With AM05, we obtain for alpha-strontium disilicide(001) surface (6.6 Å thick) a work function of 2.98 eV. Calculations on Ca4P2O(100) surface [I4/mmm, No. 139] (6.8 Å thick) with PBE+D3(BJ) yield a work function of 3.03 eV.